First-principles data

At the harmonic transition-state theory on r2SCAN+rVV10//rev-vdW-DF2 level, the elementary step AlH(CH3)2* → Al(CH3)2* + H* on the Al/Ni-terminated NiAl(110) surface precovered by 3.0 Me-amd nm⁻² (1.64 nm² cell, Me-amd: N,N'-dimethylacetamidinate) (remark: the same calculation in rev-vdW-DF2 missed its lab check on clean surfaces' barriers) shows a log10 of the forward rate constant in s⁻¹ (200 °C) of 13.0, a log10 of the forward rate constant in s⁻¹ (300 °C) of 13.0, a log10 of the forward rate constant in s⁻¹ (400 °C) of 13.0, a log10 of the backward rate constant in s⁻¹ (300 °C, per site at unit coverages) of 8.1 and a log10 of the reaction probability per collision from the gas (300 °C, if the layer doesn't block it) of 0.0.
At the LDA level, a ZrSSe (Se-Zr-S from the bottom) on ZrS2 bilayer sliding from AbC AcB to AbC BaC stacking (anion positions in capital letters, lowest plane first, strained to remove the lattice mismatch) (remark: not checked against measurements; the LDA lacks long-range dispersion) shows an interlayer binding energy (in AbC AcB stacking) of 11.83 meV/Å².
At the r²SCAN level, a Ga atom (bonded to 4 O; 3.74 Å from the defect) at interstitial H (charge -1; as a hydroxyl; nearest metals Ga at 2.4 Å, In at 2.8 Å, Ga at 2.9 Å, Ga at 3.1 Å and Ga at 3.4 Å) in a-InGaO (In:Ga = 1:2) (remark: not checked against measurements; a learned potential made the glass; metals trap two of the electrons, and in HSE06 such forms are almost never as stable as charge +1; without the cell's charged background, about 0.2 eV higher per unit of positive charge; with the core hole its sign may differ) shows an initial-state Ga 1s binding-energy shift (relative to its element's mean in the defect-free film) of -0.13 eV and an initial-state Ga 1s binding-energy shift (relative to the same atom without the defect) of 0.13 eV.
At the r²SCAN level, Mn diffusion along the Σ17 (410)[001] symmetric tilt grain boundary in fcc Cu (remark: this method missed its lab check; may depend on the cell's width) shows an activation energy including any defect formation (along [001]) of 1.30 eV, an activation energy in the easiest direction minus the bulk's of -0.59 eV and an activation energy in the easiest direction minus the bulk's, plus the segregation energy of -1.17 eV.
According to HSE06 on r2SCAN geometries, an In atom (bonded to 6 O at 2.05 to 2.45 Å) in a-InGaZnO (In:Ga:Zn = 3:1:1) (defect-free, melt-quenched sample 5) (remark: such values missed their lab check, which had only other elements; a learned potential made the glass) has a quadrupole coupling C_Q of ¹¹⁵In of -420 MHz.
At the PBEsol on rescaled r2SCAN geometries level, an isolated 1.39 nm thick (111) slab of TiAl (P4/mmm, tetragonal) (6 atomic monolayers, 300 K, J ∥ [1-10], 4-atom cell indexing) (remark: not checked against measurements; a lower magnetic state may have been missed) shows a ballistic conductance per width (Fermi level shifted by -0.2 eV) of 11.1 G₀/nm, a ballistic conductance per width (Fermi level shifted by -0.1 eV) of 11.0 G₀/nm, a ballistic conductance per width (Fermi level shifted by +0.1 eV) of 10.2 G₀/nm and a ballistic conductance per width (Fermi level shifted by +0.2 eV) of 9.60 G₀/nm.
At the RPBE//rev-vdW-DF2 level, PFO(ads) → PO(ads) + F(ads) on the Co(0001) surface (remark: not checked against measurements) shows a reaction energy (each species adsorbed separately) of -0.05 eV.
At the RPBE//rev-vdW-DF2 level, SiH3N(CH3)2_ad on the mixed Co–Si termination of CoSi(100) already covered by Si adatoms at an areal density of 13.7 nm⁻² (simulation cell of 1.17 nm² in the surface plane) (remark: the same calculation in rev-vdW-DF2 missed its lab check on clean surfaces; an adsorbed state may be short-lived; it may split as it lands; it binds differently on the clean surface) shows a change in adsorption energy from the clean surface (positive if weaker) of 0.77 eV.
According to RPBE on r2SCAN+rVV10 geometries, one K atom on substrate-free monolayer 1H-MoSe2 with a Mo-centred vacancy including three of its first-shell Se atoms (cut from the top face) (remark: the same calculation in r2SCAN+rVV10 missed its lab check) has a binding energy (at its deepest site, against the free atom, positive if bound) of 2.10 eV, an energy relative to the free atom (at the transition state for passing through) of 0.52 eV, an energy relative to an adatom on the pristine sheet (at its deepest site) of -1.23 eV and an energy relative to an adatom on the pristine sheet (at the transition state for passing through) of 1.39 eV.
According to PBEsol on rescaled r2SCAN geometries, P bound to the O vacancy in IrO2 (P4_2/mnm, tetragonal) (P adjacent to 3 Ir and 1 O, including the cost of creating the vacancy, PH3 as P source with H2 as by-product, elemental reservoir for the removed O) (remark: not checked against measurements) has a solution energy (without zero-point energy) of 2.74 eV and a solution energy (with zero-point energy from r2SCAN) of 2.60 eV.
At the HSE06 level, a N monovacancy neighboring substitutional B on the Al site (V_N–B_Al) in wurtzite AlN (P6_3mc, hexagonal) (N↑ − N↓ equivalent to 1 μB at q = 0 and 0 μB at q = -1) (remark: a lower electronic state was found; one vibration describes it poorly; such values missed their lab check) shows a Huang Rhys factor (charge 0, from the geometry of charge -1) of 25, an effective phonon energy (charge 0, along the 0/-1 configuration coordinate) of 71 meV, a Huang Rhys factor (charge -1, from the geometry of charge 0) of 23, an effective phonon energy (charge -1, along the 0/-1 configuration coordinate) of 50 meV and an emission width at 0 K (hole capture at charge -1) of 0.49 eV.
At the HSE06 on r2SCAN geometries level, an O atom (neighbours Zn at 1.91 Å (which has 4 O), Zn at 2.05 Å (5 O), In at 2.16 Å (5 O), In at 2.42 Å (5 O); 2.99 Å from the defect) at an O vacancy holding two H (charge 0; as two H on metals; the missing O was bonded to 2 In and 2 Zn; nearest metals Zn at 1.8 Å, In at 2.2 Å, In at 2.4 Å, Zn at 2.6 Å and Ga at 3.3 Å) in a-InGaZnO (In:Ga:Zn = 1:1:2) (remark: such values missed their lab check; a learned potential made the glass) shows a quadrupole coupling C_Q of ¹⁷O of 1.18 MHz and a field-gradient asymmetry η of 0.39.
At the HSE06 ΔSCF on r2SCAN+rVV10 geometries level, a Cl atom (in Cl3Hf; bonded to Hf, and to Y of the surface; one of 2 alike) of reacted HfCl4 (split into Cl3Hf (on O and Y) and Cl (on Y)) on bixbyite (Ia-3) Y2O3 with a hydroxylated (111) face carrying bridging OH at an areal density of 3.1 nm⁻² (adsorbate coverage of 0.52 per nm²) (remark: its lab check passed, but had no case like this; other products may be lower) shows a core-level Cl 2p3/2 binding energy (from the vacuum level of the adsorbate-free surface, calibrated to one measured line) of 202.14 eV.
According to LAK on r2SCAN geometries, an O atom (bonded to 4 In; 3.88 Å from the defect) at an O vacancy holding two H (charge 0; as two H on metals; the missing O was bonded to 3 In and 1 Zn; nearest metals In at 2.0 Å, In at 2.1 Å, In at 2.4 Å, Zn at 2.7 Å and In at 3.3 Å) in amorphous In-Zn oxide (In:Zn = 2:1) (remark: such values missed their lab check; a learned potential made the glass; the sign means little, as η is near 1) has a quadrupole coupling C_Q of ¹⁷O of -1.20 MHz.
According to DD-r2SCAN, substitutional Ag on the Ga site (Ag_Ga) in zinc-blende GaP (N↑ − N↓ equivalent to 2 μB at q = 0 and 1 μB at q = -1) (remark: the spin is unsure; such values missed their lab check) has a vertical emission energy if radiative (electron capture at charge 0) of 1.71 eV, a vertical photoionization energy (electron release from charge -1) of 1.95 eV, a vertical emission energy if radiative (hole capture at charge -1) of 0.41 eV and a vertical photoionization energy (hole release from charge 0) of 0.64 eV.
At the RPBE//rev-vdW-DF2 level, adsorbed CH3CHI on Mo(110) with preadsorbed F at 10.7 atoms/nm² (simulation cell of 1.12 nm² in the surface plane) (remark: the same calculation in rev-vdW-DF2 missed its lab check on clean surfaces; the layer rearranges into a higher form than its reference, and a lower one may exist; an adsorbed state may be short-lived; the layer has a lower arrangement that the search missed) shows a formation energy (against CH4(g), HI(g) and H2(g)) of 2.44 eV.
At the r2SCAN ΔSCF on r2SCAN+rVV10 geometries level, an O atom (in C2F3O2; bonded to C; accepting an H bond from O) of reacted CF3COOH (split into C2F3O2 (on Cu) and H (on O)) on bare Cu2O(111) (coverage 0.81 per nm²) (remark: its lab check passed, but had no case like this; another termination may be more stable; the surface is metastable, as it has a lower form; includes a rearrangement of the slab; other products may be lower; less sure, as electrons probably drifted into a level that the hole pulls down) shows a core-level O 1s binding energy (from the vacuum level of the adsorbate-free surface, calibrated to one measured line) of 537.04 eV, a core-level O 1s binding-energy shift (relative to the substrate's own line) of 1.31 eV and a final-state (screening) part of the O 1s shift (relative to the substrate's own line) of 1.89 eV.
At the HSE06 level, S on N's site next to interstitial H in BN (F-43m) (in its lowest form at each charge) (remark: not checked against measurements) shows a lowest principal value of the elastic dipole (positive if it expands the crystal) (charge 0) of 32.0 eV, a middle principal value of the elastic dipole (positive if it expands the crystal) (charge 0) of 32.0 eV and a highest principal value of the elastic dipole (positive if it expands the crystal) (charge 0) of 32.9 eV.
According to r²SCAN, a Ga atom (bonded to 4 O; 3.15 Å from the defect) at an O vacancy (charge +2; the missing O was bonded to 2 Ga and 1 Zn; nearest metals Ga at 2.7 Å, Ga at 3.2 Å, Ga at 3.3 Å, Zn at 3.4 Å and Ga at 3.5 Å) in amorphous Ga-Zn oxide (Ga:Zn = 1:1) (remark: such values missed their lab check; a learned potential made the glass; includes a lasting rearrangement of the glass) has a quadrupole coupling C_Q of ⁷¹Ga of 28.6 MHz and a field-gradient asymmetry η of 0.60.
At the HISS level, an O vacancy near the interface of amorphous ZrO2 on amorphous Al2O3 (1.9 Å into the amorphous Al2O3 from interface 1, at a site bonded to 3 Al, Fermi level at the VBM of amorphous ZrO2, against O2 molecules) (remark: one site in one model; includes a wider rearrangement of the stack; not converged with the cell's size; not checked against measurements) shows a formation energy (charge 0) of 6.79 eV.
At the r²SCAN level, an O atom (bonded to 1 In and 3 Zn; 3.65 Å from the defect) at interstitial H (charge -1; as a hydroxyl; nearest metals Zn at 2.1 Å, Zn at 2.3 Å, Zn at 2.4 Å, In at 2.5 Å and In at 2.7 Å) in a-InGaZnO (In:Ga:Zn = 2:1:3) (remark: not checked against measurements; a learned potential made the glass; the structure isn't a minimum in HSE06; metals trap two of the electrons, and in HSE06 such forms are almost never as stable as charge +1; includes a lasting rearrangement of the glass; without the cell's charged background, about 0.2 eV higher per unit of positive charge; with the core hole its sign may differ) shows an initial-state O 1s binding-energy shift (relative to its element's mean in the defect-free film) of 0.06 eV and an initial-state O 1s binding-energy shift (relative to the same atom without the defect) of -0.10 eV.
According to r²SCAN, Ga-site Fe at a full basal ⟨a⟩ screw dislocation in GaN (P6_3mc, hexagonal) (Burgers vector 1/3⟨11-20⟩, line along ⟨11-20⟩, core structure: shuffle set, in the middle of a six-membered ring, one defect per 12.7 Å of line) has a distance from Fe to its nearest atom (at the core, charge 0) of 1.91 Å, a Löwdin charge of Fe (at the core, charge 0) of 1.54 e, a Hirshfeld moment of Fe (at the core, charge 0) of 3.86 μB, a distance of its best site from the core's centre (charge 0) of 1.9 Å and an excess Voronoi volume of its best site in the clean core (charge 0) of 2.1 %.
According to PBE0-D4//rev-vdW-DF2, gaseous InC8H18NO in the saturated vapor over solid In2(C6H12NO)2(Me)4 (C6H12NO has SMILES CC([O-])=NC(C)(C)C) (molecular crystal, space group P-1, hypothetical packing copied from the Al analogue) (remark: the same calculation in rev-vdW-DF2 missed its lab check on differences between like compounds; melting and decomposition are ignored; this method overstates metal-organics' vapor pressures, on average over tenfold) has a mole fraction (at the temperature where the vapor pressure is 1 Torr) of 0.37.
At the r²SCAN level, a Ga atom (bonded to 4 O; 2.49 Å from the defect) at interstitial H (charge -1; as a hydroxyl; nearest metals Ga at 2.4 Å, Ga at 2.5 Å, In at 2.6 Å, Ga at 2.8 Å and In at 3.2 Å) in amorphous In-Ga-Zn oxide (In:Ga:Zn = 2:3:1) (remark: such values missed their lab check; a learned potential made the glass; the structure isn't a minimum in HSE06; metals trap two of the electrons, and in HSE06 such forms are almost never as stable as charge +1) shows a quadrupole coupling C_Q of ⁷¹Ga of 23.8 MHz and a field-gradient asymmetry η of 0.40.
At the r2SCAN+rVV10 level, the etch step SF6(g) → F (on 1 Hf) + SF5 (on 1 Hf and 1 O) (SF6 breaking its S-F bond) on bare amorphous HfO2 (1.19 nm² cell) (remark: not checked against measurements; one patch of a glass that a learned potential made) shows an adsorption energy before reaction (negative if bound) of -0.57 eV, a reaction energy (from the separated reactants to the product) of -2.06 eV and an energy of the same dissociation (from the separated reactants to its lowest product found, which may be bonded otherwise than in the equation) of -2.31 eV.
According to r²SCAN, the S interstitial (S_i) in Ni3Al (Pm-3m, cubic) (p(S2) = 1 bar, compound formation neglected) (remark: not checked against measurements; run without spin, though r2SCAN would give the crystal moments) has a log10 of the solubility in S atoms per host atom (100 °C) of -15.4, a log10 of the solubility in S atoms per host atom (400 °C) of -11.3 and a log10 of the solubility in S atoms per host atom (800 °C) of -9.3.
At the HSE06 on r2SCAN geometries level, an O atom (bonded to 1 In, 1 Ga and 2 Zn; 3.56 Å from the defect) at an O vacancy (charge +2; the missing O was bonded to 1 In, 1 Ga and 2 Zn; nearest metals Zn at 1.9 Å, Ga at 2.0 Å, Zn at 2.4 Å, In at 2.5 Å and Ga at 3.2 Å) in am-InGaZnO4 (remark: such values missed their lab check; a learned potential made the glass) shows a quadrupole coupling C_Q of ¹⁷O of -2.02 MHz.
According to r2SCAN ΔSCF on r2SCAN+rVV10 geometries, a surface Zn atom (bonded to 3 O, and to P of the adsorbate; 1.4 Å below the adsorbate-free surface's top heavy atom) beside intact adsorbed PH3 on hydroxylated wurtzite ZnO(0001), with 5.6 bridging OH per nm² (coverage 0.92 per nm²) (remark: its lab check passed, but had no case like this; the slab has an unscreened polarization field; a bond of the surface opens) has a final-state (screening) part of the Zn 2p3/2 shift (relative to the substrate's own line) of -0.24 eV.
At the r2SCAN+rVV10 level, polar Pca2₁ HfO2 with cation-site fractions of 6.25% Al and 6.25% Nb ((001) layer under equibiaxial strain of -2%, one Hf28Al2Nb2O64 special quasi-random cell, domain-wall-free polarization reversal through the tetragonal phase) (remark: the tetragonal structure is distorted) shows a volume per cation site (at the transition state) of 31.92 Å³ and a calculated band gap (at the transition state) of 3.60 eV.
According to r2SCAN + T-matrix and Boltzmann transport, substitutional Pb on the In site (Pb_In) in bixbyite In2O3 (indium site of C2 point symmetry, charge q = +1, scattering from mobile carriers omitted, [defect] = 1 × 10²⁶ m⁻³) (remark: this method missed its lab check on dopants that give free carriers) has a lattice thermal conductivity at 300 K (with only the defect's mass change) of 12.3 W/(m K).
According to PBEsol, zinc blende AlN co-doped with 12.5% Sr and 12.5% Si on the cation sites (cell and ions relaxed to zero stress, single Al36Sr6Si6N48 SQS cell) (remark: not checked against measurements) has a lattice constant a of 4.484 Å.
At the PBEsol ΔSCF on r2SCAN+rVV10 geometries level, a surface Si atom (bonded to 3 O, and to O of the adsorbate; 1.2 Å below the adsorbate-free surface's top heavy atom) beside adsorbed atomic O on α-quartz SiO2(10-10) bearing 7.6 vicinal Si-OH per nm² (adsorbate coverage of 0.76 per nm²) (remark: its lab check passed, but had no case like this; at best metastable, as a reacted form is lower; a bond of the surface opens) shows a core-level Si 2p3/2 binding energy (from the vacuum level of the adsorbate-free surface, calibrated to one measured line) of 108.51 eV and a core-level Si 2p3/2 binding-energy shift (relative to the substrate's own line) of -0.02 eV.